Simulation summary

## Ba2VN3 (space group Cmce), Er on Ba's site, site 8f at 0 0.14 0.58, in the growth that favours it most
r²SCAN with HSE06 band edges results
remark: further charges may be stable
defect formation energy at mid-gap: 0.39 eV

## Ti3AlN (space group Cmcm), (001) surface, ending in Ti over N
r2SCAN meta-GGA results
work function Φ: 3.76 eV

## Cu4NiSi2S7 (space group #1), (-111) facet, Si termination above S and, on the other side, S termination above Cu and S
r2SCAN meta-GGA results
averaged surface energy E_surf: 0.59 J/m²
average of the principal surface stresses (mean of both faces, tension positive): 0.2 N/m

## Hf-Ag compound Hf2Ag (space group #139), dilute Mn solute
r2SCAN meta-GGA results
remark: it replaces Ag; with a chemical potential of -0.32 eV for the replaced atom
solution energy E_sol (elemental solute reference): 0.40 eV

## Ga(SO4)F (space group #15), (001) facet, half a plane of Ga termination above O, from the bulk band edges
HSE06 hybrid DFT results
ionization potential: 10.66 eV

## tin oxide Sn3O4 (space group #14), chlorine replacing oxygen, Wyckoff 4e, x = 0.23, y = 0.68, z = 0.5
r²SCAN+rVV10 with HSE06 band edges results
donor level (+/0) above E_v: 2.09 eV
donor level (+/0) below E_c: 0.39 eV
acceptor level (0/-) above E_v: 2.38 eV
acceptor level (0/-) below E_c: 0.11 eV

## VMnAs (space group P4/nmm)
r2SCAN meta-GGA results
net spin moment: 0.00 μB per atom

## magnesium cadmium oxide MgCd7O8 (space group #156), fluorine replacing oxygen, Wyckoff position 1b at (1/3, 2/3, 0.89)
r²SCAN with HSE06 band edges results
remark: Its formation energy is below zero at every Fermi level, so either the crystal takes up this defect in bulk, or a competing phase that would limit it isn't listed
donor level (+/0) above E_v: 1.44 eV
donor level (+/0) below E_c: 0.02 eV

## Co3Fe(PO4)4 (space group #6), (010) facet, 2 O termination above Co2P2O4, from the bulk band edges
HSE06 hybrid DFT results
ionization potential: 9.77 eV

## BaNd2CoO5 (space group Immm), (013) surface, ending in O over O and Nd, from the bulk band edges
HSE06 hybrid DFT results
remark: 4f levels left out
ionization potential: 4.45 eV

## BaSrGa3 (space group Cmcm), (170) surface, ending in Ga over Ga and BaGa
r2SCAN meta-GGA results
direction-averaged surface stress (tensile positive): 0.2 N/m

## beta-MoSi2, aluminum replacing silicon
r²SCAN with HSE06 band edges results
remark: Its formation energy is below zero at every Fermi level, so either the crystal takes up this defect in bulk, or a competing phase that would limit it isn't listed
acceptor level (0/-) above E_v: 0.00 eV
acceptor level (0/-) below E_c: 0.54 eV